Formula  Case  Functional  Remark  Result
clean Cu(111)  reaction [C2H3O2]* + AlMe2(OiPr) → Me* + [C2H3O2]AlMe(OiPr)* (AlMe2(OiPr) = isopropoxodimethylaluminium) at a full inhibitor layer of acetic acid (bound by AcOH → C2H3O2* + ½ H2; 6.7 per nm²), supercell area of 1.48 nm²  rev-vdW-DF2//r2SCAN+rVV10  not checked against measurements; from a constrained structure, not a true saddle  ETS − E(separated reactants) 0.22 eV; Ea from the adsorbed state 0.64 eV
dissociative electron ionisation of an isolated Ge(NCO)₄ molecule into Ge(NCO)₃⁺, neutral NCO and 2 outgoing electrons  -  PBE0-D3(BJ)//ωB97X-D3(BJ)  not checked against measurements  thermodynamic energy threshold E_thr at 0 K 12.14 eV
a shorted capacitor of polar (Pca21) ZrO2 (111) between N-ended MoN(0001) electrodes  6 cation planes thick, NiAs-type MoN strained to fit the film, abrupt single-domain model, polarization counted from cubic fluorite  PBEsol with a finer k-mesh on r2SCAN+rVV10 geometries  the same calculation in HSE06 missed its lab check; an electrode reconstructed; the film became distorted at an interface  electron Schottky barrier height with polarization pointing away from the interface 2.51 eV; conduction-band offset from the electrode Fermi level (P toward the interface) 2.26 eV; EF − EV at the interface that the polarisation points away from 1.34 eV; Schottky barrier for holes ΦBp (P toward the contact) 1.59 eV
aqueous [In(C2H8N2)2(H2O)2]³⁺  octahedral, singlet, ligand bound by 4 amine N; ligand, in any protonation state: ethylenediamine  ωB97M-V/SMD//B3LYP-D4 with no outer waters  -  HOMO level -10.965 eV; LUMO energy (may be a diffuse state) 0.158 eV; implicit-solvent free energy of solvation -1723.9 kJ mol⁻¹; dipole moment about the center of mass 3.74 D